Computed values

1. GaPtNb (space group P$\bar{6}$m2): r2SCAN meta-GGA average Bader volume per Nb atom 13.8 Å^3, average Bader volume per Pt atom 19.8 Å^3, average Bader volume per Ga atom 13.7 Å^3
2. Cu$_3$Ba$_2$O$_6$ (space group Fmmm): r2SCAN meta-GGA average Bader volume per Ba atom 23.6 Å^3, average Bader volume per Cu atom 11.2 Å^3, average Bader volume per O atom 14.5 Å^3
3. NiAs-type AlAs (space group P63/mmc): r2SCAN meta-GGA average Bader volume per Al atom 6.7 Å^3, average Bader volume per As atom 29.5 Å^3
4. CsAcTe4 (space group P4/nbm): r2SCAN+rVV10 average Bader volume per Cs atom 41.2 Å^3, average Bader volume per Ac atom 26.6 Å^3, average Bader volume per Te atom 43.5 Å^3